- AgBS<sub>2</sub> [Cc, monoclinic], under an applied pressure of 4 GPa: DFT-r2SCAN (remark: without LO-TO splitting) ω<sub>max</sub>(Γ) 951 cm⁻¹
- TiW<sub>5</sub>Sb<sub>2</sub> [P-4m2, tetragonal]: DFT-PBEsol formation energy from the elements 0.20 eV atom⁻¹
- SrCaCdAsSb [Cmc2<sub>1</sub>, orthorhombic]: DFT-HSE06 calculated minimum direct band gap 1.185 eV
- KBaAs [P6<sub>3</sub>/mmc, hexagonal]: PET-OMat-S (machine-learned potential) K<sub>0</sub> 25 GPa
- Ti<sub>5</sub>Mo<sub>3</sub> [Pmm2, orthorhombic]: optB86b-vdW mean atomic volume 16.1 Å³ per atom
- Hf<sub>3</sub>TaO [Pm-3m, cubic]: DFT-HSE06 DOS near E<sub>F</sub> (about ±0.2 eV) 0.342 states/eV per atom
- MgCd3F8 [Immm]: DFT (LDA) formation energy from the elements -2.56 eV atom⁻¹
- Cs<sub>3</sub>RbCu<sub>2</sub>AsP [Pm, monoclinic]: vdW-DF2 formation energy from the elements -0.53 eV atom⁻¹
- Cs2SrSnCl6 [Fm-3m]: DD-RSH-CAM calculated band-gap energy 5.82 eV
- Ca<sub>2</sub>Mn<sub>2</sub>Rh<sub>2</sub>AsP<sub>3</sub> [C2, monoclinic]: DFT-r2SCAN DOS near E<sub>F</sub> (about ±0.4 eV) 0.456 states/eV per atom, highest zone-center phonon frequency of the computed cell 433.2 cm⁻¹, CaMnRhP<sub>2</sub>–CaMnRhAs<sub>2</sub> mixing energy (I-4m2 endmembers as reference) 1.085 meV atom⁻¹
- L12 CrNi<sub>3</sub> [Pm-3m, cubic]: WC (remark: doubtful: it includes the strain energy of another functional's geometry) formation energy from the elements -0.02 eV atom⁻¹
- MgCd2Hg2Se5 [I-4m2]: DFT-PBEsol min. optical phonon freq. at Γ (imag. as negative) 20.39 cm⁻¹
- CsNaPdO<sub>2</sub> [C2/m, monoclinic]: DFT-r2SCAN formation energy from the elements -1.11 eV atom⁻¹
- Al3NPAs [P3m1], -0.5% biaxial strain in the (11-20) plane: TM calculated band-gap energy 0.00 eV
- Gd<sub>2</sub>MnFe<sub>2</sub> [Immm, orthorhombic], under an applied pressure of 5 GPa: v2-sregTM DOS near E<sub>F</sub> (about ±0.2 eV) 1.000 states/eV per atom, electron spin polarization in an energy window around E<sub>F</sub> 5.12 %, maximum atom-resolved spin moment 6.957 Bohr magnetons
- Ti4MgC2P [P-6m2]: DFT-PBEsol calculated band-gap energy 0.00 eV